Calculated properties

a free-standing (111) film of 6 cation layers cut from monoclinic (P21/c) Hf0.5Zr0.5O2, Hf and Zr in alternate planes, bare, doped with 1 Sr for Hf and 1 O vacancy per 49 Å² cell, dopants in the outermost cation layer by r²SCAN+rVV10 (remark: not checked against measurements) => ECN_av(Sr) 5.9, mean Sr–ligand bond length 2.543 Å, average Bader charge of Sr 1.64 e, closest Sr-to-O-vacancy distance 1.98 Å, average bond vector change in regions remote from the dopants 0.01 Å